formula; case; method; remark; Hf 4f7/2 core-level binding energy (CLBE, from the surface's pre-adsorption vacuum level, aligned to one measured peak) [eV]
bare monoclinic HfO2(001); "surface Hf atom (bonded to 5 O and H; 0.9 Å below the adsorbate-free surface's top heavy atom; one of 2 alike) beside reacted GeH4 (split into GeH3 (on O) and H (on Hf)), coverage 0.95 per nm²"; HSE06 ΔSCF on r2SCAN+rVV10 geometries; "its lab check passed, but had no case like this; the surface is metastable, as it has a lower form; its calibration, in a metal, may not carry over; other products may be lower; less sure for a transition metal in a compound"; 22.10